rs-AlN with 4.17 cation% Sr and 4.17 cation% Zr, fully relaxed Al$_{44}$Sr$_{2}$Zr$_{2}$N$_{48}$ supercell, one special quasi-random structure
functional: PBEsol
remark: the same calculation in r2SCAN+rVV10 missed its lab check
energy referenced to the wurtzite polymorph: 264.1 meV per formula unit

aq. H$_{2}$O$_{2}$ oxidation of Zn(OH)(H$_{2}$O)$_{2}$-TeH (Zn-Te bond, ZnTe cluster model), multistep oxidation in 1 M etchant with 3 extra explicit solvent waters
functional: LC-ωPBE-D3(BJ)/SMD//B3LYP-D4
remark: this method missed its lab check; the change with temperature is unreliable; the metal has fewer neighbors than in many solids, so may react far more easily than its film; the metal may hold too few waters; ωB97M-V's barriers on metals are below measured ones
log10 of the per-bond transition state theory rate in s⁻¹ at 80 °C in 1 M etchant: -6.6

free-standing (100) slab of polar orthorhombic (Pca21) ZrO$_{2}$ with 6 cation layers, polar axis [001], bare (1×2) slab, 2 Dy on Zr sites and 1 oxygen vacancy per 51 Å², dopants in the 2nd cation layer
functional: r2SCAN on r2SCAN+rVV10 geometries
remark: not checked against measurements; the doped film is only metastable
incorporation energy per Dy dopant from C-type Dy$_{2}$O$_{3}$, with monoclinic ZrO$_{2}$ as by-product: 0.526 eV per Dy
vacuum-level step change ΔΔE_vac (doped minus undoped, dopant side minus opposite side): -0.38 eV

H$_{3}$O⁺-assisted hydrolysis of Zr(OH)$_{3}$–OZr(OH)$_{3}$ (a cluster mimicking ZrO$_{2}$) at the Zr–O bond in water, 1 M etchant, +2 explicit H2O, hydrolytic cleavage
functional: r2SCAN-D4/SMD//B3LYP-D4
remark: this method missed its lab check; the metal has fewer neighbors than in many solids, so may react far more easily than its film; the metal may hold too few waters; ωB97M-V's barriers on metals are below measured ones; forms with a further bridge, which can be much lower, were left out
effective activation Gibbs energy at 25 °C (maximum rise above the lowest preceding minimum, reactants included): 42.7 kJ mol⁻¹
log10 of the per-bond transition state theory rate in s⁻¹ at 25 °C in 1 M etchant: 5.3

reaction Cu(dmap)2* → Cu(dmap)* + dmap* on Al/Cu-terminated θ-CuAl2(101), dmap: 1-dimethylamino-2-propoxide
functional: harmonic transition-state theory on RPBE//rev-vdW-DF2
remark: it probably has a faster way to split
log₁₀(k_−1/s⁻¹), reverse step, per site with θ = 1 for each reacting adsorbate, T = 300 °C: 1.5
log10 of the fraction of gas-phase collisions with the surface that lead to reaction at 300 °C: 0.0

loss of one O atom from adsorbed O$_{3}$ to the Rh(111) surface, leaving O$_{2}$* and O*, at a chlorine precoverage of 4.0 atoms per nm², supercell area of 1.01 nm²
functional: rev-vdW-DF2
remark: this method missed its lab check on clean surfaces' barriers; a stray imaginary mode, so a lower structure may lie near; any barrier to entering the layer is left out; no saddle was found on the path
peak energy of the proposed reaction pathway with respect to the gaseous reactant: -2.36 eV

gaseous VEt3(OH)⁺, singlet, cation of: triethyl(hydroxo)vanadium
functional: ωB97X-D3(BJ)
shortest distance from the central vanadium atom to a ligand carbon atom: 1.947 Å
longest V–C distance from the central atom to a ligand: 1.966 Å
V–O distance: 1.683 Å
minimum C-V-C angle: 113 degrees
max. bond angle C-V-C: 115 degrees
narrowest C–V–O angle: 104 degrees

a C vacancy with added 4 H near the interface of nitrided SiO2 on the polar faces of 4H-SiC, 3.8 Å into the 4H-SiC from interface 1, the Si face, (0001), of 4H-SiC against nitrided SiO2
functional: HISS
remark: one site in one model; shallow levels aren't counted
most stable defect charge state at the valence-band edge of 4H-SiC: 2 e
q(E$_{F}$ = E$_{C}$), 4H-SiC: 0.00 e

W replacing Al at the coincidence heterointerface of RuAl(110) and the Ta-terminated (0001) face of WC-prototype TaN, substituting on the most compressed Al site, one solute atom per 1.51 nm², matched at 6:10 surface cells, rotated by 24.7°, TaN strained by 1.6% and -0.5%
functional: r2SCAN
remark: not checked against measurements; an idealized interface, with no sites tried inside the TaN
E$_{seg}$ vs. substitutional solute in bulk RuAl (E$_{seg}$ < 0: segregation favored): 0.39 eV

non-crystalline In$_{2}$O$_{3}$, H atom (of a hydroxyl; nearest O at 0.977 and 2.32 Å; its O has In at 2.32 Å (which has 6 O), In at 2.32 Å (5 O), In at 2.38 Å (5 O)) at an O vacancy holding two H (charge +2; as one H on metal and a hydroxyl; the missing O was bonded to 4 In; nearest metals In at 2.1 Å, In at 2.1 Å, In at 2.4 Å, In at 2.6 Å and In at 3.5 Å)
functional: LAK on r2SCAN geometries
remark: such values missed their lab check, which had only other elements; a learned potential made the glass
NQCC C_Q for ²H: 0.268 MHz
quadrupolar asymmetry parameter η$_{Q}$: 0.05

4H-SiC, C-on-Si antisite defect neighboring C-site F (C$_{Si}$–F$_{C}$), 4H polytype, charge +2, spin 1/2, on the hexagonal site of Si and the quasi-cubic site of C, about Cs symmetry, nucleus: C with 1 C at 1.56 Å and 3 Si at 1.92 to 1.94 Å, 1.56 Å from the atom with the most spin, mean of 2 alike
functional: r2SCAN on HSE06 geometries
Voronoi spin population of the atom: 0.011 electrons

amorphous ternary oxide containing indium and gallium in a mole ratio of 1 to 2, O atom (bonded to 3 In; 3.54 Å from the defect) at an O vacancy (charge +2; the missing O was bonded to 1 In and 2 Ga; nearest metals Ga at 1.8 Å, In at 2.1 Å, Ga at 2.6 Å, Ga at 3.2 Å and In at 3.3 Å)
functional: r2SCAN
remark: such values missed their lab check; a learned potential made the glass; includes a lasting rearrangement of the glass
electric quadrupole coupling constant C_Q of the O-17 nucleus: 4.75 MHz
quadrupolar asymmetry parameter η$_{Q}$: 0.75

reaction cyclo[CH$_{2}$CHCHCHCHCHCHCH]* → cyclo[CHCHCHCHCHCHCHCH]* + H* on Al/Cu-terminated η2-CuAl(001) (axes b < c < a)
functional: RPBE//rev-vdW-DF2
activation barrier relative to the adsorbed reactant: 0.84 eV

gaseous RuHCl, name: chlorohydridoruthenium
functional: G0W0@ωB97X-D3(BJ)//ωB97X-D3(BJ)
remark: not checked against measurements; a ground state's spin is unsure
E$_{B}$ of occupied level 7 (numbered from the HOMO, degenerate levels grouped): 11.8 eV
E$_{B}$ of occupied level 8 (numbered from the HOMO, degenerate levels grouped): 12.6 eV
E$_{B}$ of occupied level 9 (numbered from the HOMO, degenerate levels grouped): 13.2 eV
E$_{B}$ of occupied level 10 (numbered from the HOMO, degenerate levels grouped): 13.4 eV
E$_{B}$ of occupied level 11 (numbered from the HOMO, degenerate levels grouped): 14.6 eV
E$_{B}$ of occupied level 12 (numbered from the HOMO, degenerate levels grouped): 24.3 eV

a 3-atom Au cluster on monolayer MoSe2, lowest heaped or upright form
functional: r2SCAN+rVV10
d$_{min}$(Au-Au) in the cluster: 2.55 Å
shortest adsorbate–Se(surface) distance: 2.46 Å
net Bader charge of the cluster: -0.14 e
Σm_Hirshfeld over the cluster atoms (spin only): 0.6 μB
adhesion energy from a single-point free-cluster reference at the supported geometry (positive if bound): 2.32 eV

m-HfO$_{2}$, O-site C neighboring a missing O atom (C$_{O}$–v$_{O}$), at O sites with 4 Hf neighbors (average 2.20 Å) and 4 Hf neighbors (average 2.20 Å), spin moment 1 μB in the -1 charge state and 0 μB in the -2 charge state, with the -1 charge state in a metastable structure
functional: r2SCAN
remark: the host also self-traps holes; such values missed their lab check
PL band width W(0 K) for hole capture by the -2 state: 0.46 eV